Computed values

| compound | symmetry | theory | result |
|---|---|---|---|
| I₂O₅ | P2₁ | HSE06 hybrid DFT | calculated minimum direct energy gap 3.93 eV |
| Li2LaVN3 | C2/m | HSE06 hybrid DFT | calculated minimum direct energy gap 0.82 eV |
| TlAlF6 | P-31c | PBE0 | calculated minimum direct energy gap 6.20 eV; calculated electronic band gap Eg with SOC included 6.10 eV; ρ 5.59 g/cm^3; decomposition energy (negative if stable) 13 meV per atom |
| K₂NaP₂Tl | Ibam | HSE06 hybrid DFT | calculated minimum direct energy gap 1.37 eV |